| Crystal | Space group | Method | Polarization contrast ratio of the wire grid at a wavelength of 193 nm [dB] | WGP transmittance T at λ = 193 nm [%] |
|---|---|---|---|---|
| triclinic In<sub>3</sub>Ga<sub>3</sub>TeSe<sub>5</sub>Cl<sub>6</sub> | #1 | Meep, on r2SCAN with the gap of HSE06 | 46.1 | 27 |